We ran MS2 on W₃Te₄ (P6₃/m) and found that its density of electronic states g(E) within roughly 0.4 eV on either side of the Fermi level is 0.542 states/eV per atom.

When Zr2VCr (R-3m) is calculated with HSE, the density of electronic states g(E) within roughly 0.4 eV on either side of the Fermi level is 0.647 states/eV per atom, the spin polarization near EF is -29.06 % and the maximum site-projected spin moment is 3.601 μ_B.

When BaSr₃Ni₄Si₄ (I4mm) (under biaxial strain of +0.75% in the (100) plane) is calculated with GGA-PBEsol, the density of electronic states g(E) within roughly 0.4 eV on either side of the Fermi level is 0.693 states/eV per atom, the strain energy is 0.469 meV per atom and the mean in-plane stress (negative in compression) is 0.443 GPa.

When Ba₄MgZn₃Ge₄ (I4̄2m) is calculated with MS2, the density of electronic states g(E) within roughly 0.4 eV on either side of the Fermi level is 0.187 states/eV per atom.

When ZrTa₂AlC₂ (P6₃/mmc) is calculated with r²SCAN, the density of electronic states g(E) within roughly 0.4 eV on either side of the Fermi level is 0.261 states/eV per atom.

When Cr₃Co₆In₂Ga (Immm) is calculated with r²SCAN, the density of electronic states g(E) within roughly 0.4 eV on either side of the Fermi level is 0.963 states/eV per atom, the spin polarization near EF is 29.97 %, the maximum zone-centre phonon frequency ω_max of the modelled cell is 271.9 cm-1, the maximum site-projected spin moment is 2.116 μ_B and the ΔE_mix vs. Fm3̄m CrCo₂In and Fm3̄m CrCo₂Ga is 8.120 meV per atom.

We ran HISS on Co₄NiPtGa₆ (I4/mmm) (at 15 gigapascals) and found that its density of electronic states g(E) within roughly 0.4 eV on either side of the Fermi level is 0.166 states/eV per atom.

We ran DFT-LDA on LaYCoNiSe₆ (R3) and found that its density of electronic states g(E) within roughly 0.4 eV on either side of the Fermi level is 0.587 states/eV per atom and its ΔE_mix vs. R3̄ La₂CoNiSe₆ and R3̄ Y₂CoNiSe₆ is 11.85 meV per atom.